Simulation summary

1. TaNbCN (space group R3m), (11-20) surface, 9.4 Å film: optB88-vdW work function 4.22 eV
2. Sn (space group Fm-3m), (111)-oriented surface, 8.2 Å thick: DFT (PBEsol) work function 3.66 eV [lab value: Sn (A5, I41/amd): work function 4.31 eV (photoelectric)]